crystal & symmetry & case & method & net moment [μB per atom] \\
\hline
Sr2Fe2OS2Cl2 & No. 139 & uniaxial [001] strain of -2% & DFT (r2SCAN) & 0.89 \\